{"compound": "Ge2S3Se", "system": "P substituting for S (site 1 of 3) in a sheet, 8.33% P", "method": "DFT (PBE)", "calculated E_gap (HOMO-LUMO) [eV]": 0.000}
{"compound": "Si₂CGe", "space_group": "P6₃mc, #186", "system": "P atom occupying a C lattice site, 1 in 8", "method": "MACE-MPA-0 (machine-learned potential)", "substitution energy [eV]": -0.45}
{"compound": "HfVN₂", "space_group": "P-6m2, #187", "system": "(11-20) slab, 4.5 Å film", "method": "DFT (PBEsol)", "remark": "doubtful: it includes the strain energy of another functional's geometry", "surface energy per unit area [J/m^2]": 2.42}
{"compound": "MgCl₂", "space_group": "Pmma, #51", "system": "two-dimensional structure, 3 layers", "method": "r2SCAN+D3(BJ)", "conduction band minimum below the vacuum level [eV]": 2.66}